CdBrCl [#10] / HSE / calculated E$_g$ 4.21 eV
LaMgAlS4 [Ama2] / GGA-PBEsol / density 3.42 g cm⁻³
KNaThP$_2$ [#164], (01$\bar{1}$4)-oriented surface / r2SCAN+rVV10 / IP 2.84 eV
Na$_2$CdS$_2$ [#115] / r²SCAN / formation energy ΔE$_{cp}$ relative to the most competing phases 48 meV per atom
B1 YN / r²SCAN / magnetic moment per atom 0.00 μB per atom
La$_3$Fe$_2$H$_{13}$ [#160] / HSE / calculated direct band gap 2.99 eV
ScAl$_2$BC$_3$ [#194] / r²SCAN / ΔE$_f$ -0.27 eV/atom
ScInSn [#141], (0 0 1)-oriented surface / learned potential, on a structure that it relaxed and DFT didn't / H adsorption energy from a machine-learned potential (structure relaxed with the same potential) 0.09 eV / N adsorption energy from a machine-learned potential (structure relaxed with the same potential) -0.98 eV / E$_{ads}$(H) − E$_{ads}$(N) (MLIP relaxation and energies) 1.06 eV